First-principles data

Within GGA-PBEsol, Sr10As5ClBr4 [R-3m] is found to have a formation energy of -1.65 eV per atom. Within MACE-MPA-0 (machine-learned potential), HfMoSe2Te2 [P-6m2] (remark: doubtful: it includes the strain energy of another functional's geometry) is found to have a formation energy of -0.76 eV per atom. Within GGA-PBEsol, Co2Ni2SiGe [P3m1] is found to have a formation energy of -0.39 eV per atom. Mo₄Ti₄C₅ [Cm] was studied in r²SCAN, where its formation energy equals -0.56 eV per atom. Within rVV10, AuO₂ [P4₂/mnm] is found to have a formation energy of -0.02 eV per atom. Within r²SCAN+D3(BJ), LiSbS₂ [P4/mmm] (remark: doubtful: it includes the strain energy of another functional's geometry) is found to have a formation energy of -0.81 eV per atom. Pb₄S₃Te [Cc] (P1 order with 42% unlike pairs) was studied in GGA-PBE, where its formation energy equals -0.49 eV per atom. Within LDA, ScCu2GaO4 [P-3m1] (remark: doubtful: it includes the strain energy of another functional's geometry) is found to have a formation energy of -2.06 eV per atom. Within GGA-PBEsol, Y₂GeSiO₇ [C2/m] (C2/m order with 100% unlike pairs) is found to have a formation energy of -3.00 eV per atom. RhW [P4/mmm] was studied in GGA-PBE, where its formation energy equals -0.16 eV per atom. Pd₃Cu₃Sb₂ [I4̄m2] was studied in revTPSS (remark: doubtful: it includes the strain energy of another functional's geometry), where its formation energy equals -0.26 eV per atom. Al₂LuLaO₆ [Fm3̄m] was studied in GGA-PBE (remark: doubtful: it includes the strain energy of another functional's geometry), where its formation energy equals -3.13 eV per atom. Within GGA-PBEsol, CdMg₃N [Pm3̄m] is found to have a formation energy of -0.39 eV per atom. WSiC₂ [P3m1] was studied in optB86b-vdW, where its formation energy equals 0.17 eV per atom. Within GGA-PBEsol, TiCdO₂S [P4/mmm] is found to have a formation energy of -1.73 eV per atom. Within GGA-PBE, Ti2Ni21B6 [Fm-3m] is found to have a formation energy of -0.36 eV per atom. Al₂InYN₄ [C2/m] was studied in GGA-PBEsol, where its formation energy equals -0.98 eV per atom. Within SevenNet-l3i5 (machine-learned potential), Pb₂SrBaO₆ [P4/mmm] is found to have a formation energy of -1.65 eV per atom. NbHf₅C₆ [C2/m] was studied in GGA-PBE, where its formation energy equals -0.96 eV per atom. Within PET-OMAD-S (machine-learned potential), K₂Be₂AsBi [P6̄m2] is found to have a formation energy of -0.18 eV per atom. Within GGA-PBEsol, In2Au2O3Te3 [C2] is found to have a formation energy of -0.49 eV per atom. Within GGA-PBEsol, VTaO₄ [Cmmm] is found to have a formation energy of -2.62 eV per atom. HfMg₂GeO₆ [R3] was studied in SevenNet-l3i5 (machine-learned potential), where its formation energy equals -2.62 eV per atom. Nb₃TaC₄ [Pmm2] was studied in GGA-PBE (remark: doubtful: it includes the strain energy of another functional's geometry), where its formation energy equals -0.57 eV per atom. Al₇RhTi₄ [Pmmm] was studied in PET-OMat-S (machine-learned potential), where its formation energy equals -0.49 eV per atom. MnPtGe [P42/mmc] was studied in MACE-MPA-0 (machine-learned potential), where its formation energy equals -0.28 eV per atom. Within r²SCAN, Al₃NPAs [P3m1] is found to have a formation energy of -0.68 eV per atom. Within GGA-PBE, NiW₃ [Pm3̄m] is found to have a formation energy of 0.18 eV per atom. ZrCs₂PCl [P6̄m2] was studied in r²SCAN, where its formation energy equals -0.97 eV per atom. KBaI3 [P4/mbm] was studied in GGA-PBE, where its formation energy equals -1.74 eV per atom. Within PET-OMAD-S (machine-learned potential), InB₃N₂P₂ [Cm] (remark: doubtful: it includes the strain energy of another functional's geometry) is found to have a formation energy of -0.14 eV per atom. Mg5S3Se2 [Cm] was studied in AM05 (remark: doubtful: it includes the strain energy of another functional's geometry), where its formation energy equals -1.29 eV per atom.